Simulation summary

## CuInSe₂(101) [I-42d] covered by CdGeAs₂(101) [I-42d], fit 2
r²SCAN+rVV10 with HSE06 band edges results
remark: this method missed its lab check
valence band step from CuInSe₂ to CdGeAs₂: 0.68 eV
conduction band step from CuInSe₂ to CdGeAs₂: 0.39 eV

## Ti₀.₆Sc₀.₄O₁.₈/1L WS₂ stack
r²SCAN with hybrid band edges results
remark: a learned potential made the glass; this method failed its lab check
conduction band step from WS₂ to Ti₀.₆Sc₀.₄O₁.₈: 0.622 eV
valence band step from Ti₀.₆Sc₀.₄O₁.₈ to WS₂: 2.236 eV

## HfRh3 on AlN(0001)
r²SCAN results
areal energy density of the interface: 2.05 J/m2

## I4/mcm TiSb2(112) on P63/mmc BaNiO3(10-10)
r²SCAN+rVV10 results
remark: this method failed a lab check: work of separation
W_sep: 1.97 J/m2

## P21/c Pd7Se2(001) on P63/mmc WSe2(0001)
r²SCAN+rVV10 results
shortest film–substrate distance: 2.43 Å
interfacial dipole: 0.25 eV

## P-3m1 SrZn2As2(10-11) on P-62m SrAs(10-10)
r²SCAN+rVV10 with HSE06 band edges results
valence band step from SrAs to SrZn₂As₂: -0.04 eV
conduction band step from SrAs to SrZn₂As₂: 0.47 eV

## Al₀.₅Si₀.₅N₁.₁₇/1L WSe₂ stack
r²SCAN results
remark: a learned potential made the glass; this method failed its lab check
volumetric mass density of the gate dielectric: 2.800 g/cc
ε_inf (insulator): 3.955

## La₂Hf₂O₇(110) [Fd-3m]/LaP(100) [Fm-3m] interface
r²SCAN+rVV10 results
W_sep: 0.65 J/m2
shortest film–substrate distance: 2.31 Å
interfacial dipole: -0.34 eV

## CaMnO₃(010) [Pnma]/HfZrO₄(001) [P2₁] [ferroelectric hafnia (100)] interface
r²SCAN+rVV10 results
W_sep: 2.52 J/m2
shortest film–substrate distance: 1.91 Å
interfacial dipole: 1.16 eV

## MgF₂(110) [P4₂/mnm]/CoSi₂(110) [Fm-3m] interface
r²SCAN+rVV10 results
remark: this method missed its lab check
bulk static dielectric constant of the film material along the film normal: 5.29
bulk-crystal electronic permittivity of the film material in the film's out-of-plane direction: 1.96

## Al₀.₈Ga₀.₂O₁.₅/4H-SiC stack
dielectric-dependent PBE0 results
remark: a learned potential made the glass
computed gate dielectric bandgap: 6.601 eV

## Zr in place of Ni at the interface of NiSi(100) on Si(111), 1.3×10¹⁴ per cm²
HSE results
remark: another sort of site lies lower; the contact is strongly strained; an idealized interface; the same calculation in r2SCAN failed its lab check
energy at the Si site in the second atomic layer of NiSi relative to the main interface site: -0.44 eV
energy on the Ni site in the fourth atomic layer of NiSi relative to the main interface site: 0.00 eV
energy at the Ni site in bulk NiSi relative to the main interface site: 1.27 eV

## SrHg(110) [Pm-3m]/Cu₂SnS₃(010) [Cc] interface
r²SCAN+rVV10 results
shortest film–substrate distance: 2.90 Å
interfacial dipole: -1.71 eV

## amorphous B0.7Y0.3O1.5 on 4H-SiC
r²SCAN results
remark: a learned potential made the glass
volumetric mass density of the gate dielectric: 3.009 g/cc
ε_inf (insulator): 2.673

## 1L ZrSe₃ on a HfN(100) electrode
r²SCAN+rVV10 results
remark: the sheet didn't stay whole
unrelaxed W_sep: 2.531 J/m2
equilibrium interlayer distance deq: 2.74 Å
contact work function: 2.330 eV
vacuum-level shift ΔE_vac upon sheet adsorption: 2.869 eV

## Cu(100) [Fm-3m]/BaWO₄(001) [I4₁/a] interface
r²SCAN+rVV10 results
remark: this method failed a lab check: work of separation
W_sep: 0.71 J/m2